Computed values

When Hg2Zn3Te5 (space group P-6m2) is calculated with r2SCAN+rVV10, the magnetic moment is 0.0 μB per atom. When Be4SiN4 (space group P2/m, no. 10) is calculated with r²SCAN, the magnetic moment is 0.0 μB per atom. When SrMo2O4 (space group P21/m, no. 11) is calculated with r²SCAN (remark: the magnetic order is undecided), the magnetic moment is 0.0 μB per atom. We ran r²SCAN on Be4BP (space group Pnma, no. 62) and found that its magnetic moment is 0.0 μB per atom. When Cu2Cd2O5 (space group Fdd2, no. 43) is calculated with r²SCAN, the magnetic moment is 0.0 μB per atom. When Mg5Cu2As4 (space group P-4m2) is calculated with r²SCAN, the magnetic moment is 0.0 μB per atom. We ran r2SCAN+U on CrV3O8 (space group P-1, no. 2) and found that its magnetic moment is 0.4 μB per atom. When SrB2O3F2 (space group P321, no. 150) is calculated with HSE06, the magnetic moment is 0.0 μB per atom. We ran r²SCAN on Bi3GaSe6 (space group Pnma, no. 62) and found that its magnetic moment is 0.0 μB per atom. We ran r²SCAN on LaLuMgAl (space group F-43m, no. 216) and found that its magnetic moment is 0.0 μB per atom. We ran r2SCAN+rVV10 on Hf3P2S3 (space group P3m1, no. 156) and found that its magnetic moment is 0.0 μB per atom. When Ti2V3P5 (space group Pmma, no. 51) is calculated with r2SCAN+rVV10, the magnetic moment is 0.0 μB per atom. When CaLa2IrO6 (space group P21/m, no. 11) is calculated with r2SCAN+rVV10 (remark: the magnetic order is undecided), the magnetic moment is 0.0 μB per atom. We ran r²SCAN on La3ScGe3 (space group C2) and found that its magnetic moment is 0.0 μB per atom. When Zr2Mn5Sn3 (space group I4/mmm, no. 139) is calculated with r²SCAN, the magnetic moment is 1.1 μB per atom. When Ba2Mn2Fe7GaO16 (space group Pc, no. 7) is calculated with r2SCAN+U, the magnetic moment is 0.0 μB per atom. We ran HSE06 on Ca2Tc3O8 (space group C2/m, no. 12) and found that its magnetic moment is 0.0 μB per atom. When HfMn3N (space group Pm-3m) is calculated with r²SCAN, the magnetic moment is 1.6 μB per atom. When LaCu6Ta4Tc4O24 (space group P23, no. 195) is calculated with r2SCAN+U, the magnetic moment is 0.0 μB per atom. We ran r²SCAN on HfTc2O6 (space group C2/m, no. 12) and found that its magnetic moment is 0.0 μB per atom. When Ga2TiS5 (space group P-1) is calculated with r2SCAN+rVV10, the magnetic moment is 0.0 μB per atom. When Ba2NiAs2 (space group Ccce, no. 68) is calculated with r²SCAN, the magnetic moment is 0.0 μB per atom. When CuNi9O10 (space group P-1, no. 2) is calculated with HSE06, the magnetic moment is 0.1 μB per atom. We ran vdW-DF-cx on NiMo3Te3 (space group C2/m, no. 12) and found that its magnetic moment is 0.0 μB per atom.